{"compound": "ferroelectric orthorhombic HfO2", "system": "Mg_Hf-N_O pair, charge +2, spin 1/2, on the O site with 3 Hf at a mean 2.10 Å, about C1 symmetry, nucleus: Mg with 6 O at 1.93 to 2.36 Å and 1 N at 2.29 Å, part of the defect, 2.29 Å from the atom with the most spin", "method": "r2SCAN on HSE06 geometries", "remark": "the electron may be partly the host's own; the isotropic part lacks core polarization", "isotropic HFCC of magnesium-25 [MHz]": 1.72, "anisotropic ²⁵Mg hyperfine coupling constant b (A∥ = a + 2b) [MHz]": 0.17}